Calculated properties

Within PET-MAD-S 1.6 (machine-learned potential), CdAtCl (C2) is found to have an energy of mixing from CdAt2 and CdCl2 in the I-42d structure of 7.34 meV/atom.